Calculated properties

transition-state theory on HSE06-D3(BJ)//r²SCAN+rVV10 run on a-SiO2 surface with an areal OH density of 4.1 × 10¹⁴ cm⁻², reaction O-H* + O-SnMe(NMe2)2* → (O)2SnMe(NMe2)* + HNMe2 (later ligand exchange; following O-H* + SnMe(NMe2)3 → O-SnMe(NMe2)2* + HNMe2; the grafted Sn is bonded to one O of the surface), 1.45 nm² cell (remark: r2SCAN+rVV10 missed its lab check on barriers; a higher saddle may lie on the way; one patch of a glass that a learned potential made; the products lie above the transition state) finished: log₁₀[k(100 °C)/s⁻¹] for the barrier-crossing step = 6.1, log₁₀[k(200 °C)/s⁻¹] for the barrier-crossing step = 7.3, log₁₀[k(300 °C)/s⁻¹] for the barrier-crossing step = 8.1, log₁₀[k(400 °C)/s⁻¹] for the barrier-crossing step = 8.7
optB88-vdW on rev-vdW-DF2 geometries run on bare Rh(111) surface, ordered monolayer of the alcohol C4H10O (R-OH → RO* + ½ H2, R = butyl), 5.36 molecules per nm², 1 per cell (remark: not checked against measurements; noisy by about 0.05 eV) finished: work function of the unfunctionalized surface = 5.46 eV
r2SCAN run on interstitial Ga near the interface of amorphous SiO2 on amorphous InGaZnO4 (model 2), 0.9 Å into the amorphous InGaZnO4 from interface 2, bonded to 5 O at charge +3, bonded to 3 O + 1 Si at charge +1, Fermi level at the VBM of amorphous InGaZnO4, against α-Ga (remark: one site in one model; includes a wider rearrangement of the stack; not checked against measurements) finished: E^f (q = +1) = -1.43 eV
r²SCAN on HSE06 geometries run on GaN (gallium nitride), sulfur–vacancy defect pair (S_N–V_Ga), charge 0, spin 1, about C1 symmetry, nucleus: N with 3 Ga at 1.93 to 1.94 Å, with the most spin, mean of 2 alike finished: ¹⁴N quadrupole coupling constant e²qQ/h = 3.81 MHz, Voronoi spin population of the atom = 0.811 electrons